bare Ru(0001), reaction Hf(NMe2)4 → C8H23HfN4* + H* (by C-H scission; Hf(NMe2)4 = tetrakis(dimethylamido)hafnium) at a full inhibitor layer of thiophene (bound by thiophene → C4H4S*; 2.5 per nm²), less one molecule per cell,, 1.57 nm² cell
functional: r²SCAN+rVV10
Bader net atomic charge of the reacting Ru at the saddle point: 0.08 e
Bader net atomic charge of the reacting C at the saddle point: 0.17 e
Bader net atomic charge of the reacting H at the saddle point: -0.05 e